Calculated properties

formula	symmetry	system	observed	functional	remark	result
B2NP	Cm	-1.5% biaxial strain in the (001) plane	-	GFN1-xTB (tight binding)	doubtful	electron effective mass m* 1.75 mₑ
magnesium monoxide	-	at a pressure of 9 GPa	MgO (rock-salt, Fm-3m) at ambient pressure: band gap = 7.8 eV (approximate)	PBE0@PBE	-	calculated minimum direct band gap 7.856 eV
AuAg2NiIn	No. 160	-	-	PBEsol	-	average DOS within approximately ±0.2 eV of the Fermi level 0.433 states/eV per atom
Ca2ZrPbO6	No. 123	-	-	MACE-MPA-0 (machine-learned potential)	-	c44 46.13 GPa; Voigt-Reuss-Hill Poisson ratio ν_VRH 0.302; vL (polycrystal) 6.513 km s⁻¹; polycrystalline shear wave velocity 3.469 km s⁻¹; Debye temperature from elastic constants 469.5 K
ZnAg3	No. 65	-	-	PET-OMat-S (machine-learned potential)	-	bulk elastic modulus 86 GPa
Cd5Zn3S4Se4	No. 8	-	-	PET-MAD-S 1.6 (machine-learned potential)	-	formation energy per atom -0.81 eV per atom
Pt2GeSi	No. 26	-1.2% axial strain in the [001] direction	-	PBEsol	-	first-shell Ge bond distance (max.) 2.938 Å; ⟨ε⊥⟩ 0.413 %
Fe9PtPd2	No. 123	-1% isotropic strain within the (001) plane	-	PBEsol	-	V/N 12.5 Å³ per atom